First-principles data

With DFT (r2SCAN), we obtain for V<sub>3</sub>Al<sub>2</sub>Ag<sub>3</sub>O<sub>12</sub> (Ia-3d) an enthalpy of formation of -2.19 eV per atom.
Calculations on ordered Mg<sub>0.25</sub>Zn<sub>0.75</sub>Se (P-43m) with r2SCANh yield an enthalpy of formation of -1.04 eV per atom.